Calculated properties

compound; case; method; remark; vacancy-hop activation energy relative to Ti self-diffusion (migration barrier difference minus binding energy) [eV]
substitutional yttrium on an titanium site in a-Ti35Al15N50; unweighted average over sites; PBEsol on r²SCAN geometries; "not checked against measurements; a learned potential made the glass; other atoms move most in some hops; some hops end in hardly any well; only 1 site gave a value; sites were chosen for an easy hop of the host's atom"; -1.11
substitutional yttrium on an titanium site in a-Ti42Si8N50; unweighted average over sites; RPBE on r²SCAN geometries; "not checked against measurements; a learned potential made the glass; some hops differ from the host atom's; other atoms move most in some hops; sites were chosen for an easy hop of the host's atom"; -0.70
substitutional antimony on an titanium site in a-Ru50Ti50; unweighted average over sites; RPBE on r²SCAN geometries; "the same calculation in r2SCAN missed its lab check; a learned potential made the glass; only 1 site gave a value; sites were chosen for an easy hop of the host's atom"; -0.60